Simulation summary

Crystal & Case & Method & Remark & Result \\
\hline
parallel-stacked MgCl2 (top)/PtSe2 (bottom) bilayer in the AbC AbC configuration & anion positions in capital letters, lowest plane first, strained to remove the lattice mismatch & optB86b-vdW & not checked against measurements & Δφ (electrostatic potential in vacuum, above minus below) 223.7 mV; ω_shear (rigid layers) 17.6 cm-1; layer-breathing mode (LBM) frequency for rigid layers 33.0 cm-1 \\
gaseous Ni(SiCl3)Cp & - & PW6B95-D3(BJ)//ωB97X-D3(BJ) & a ground state's spin is unsure & E(singlet) − E(triplet) -1.2 kJ/mol \\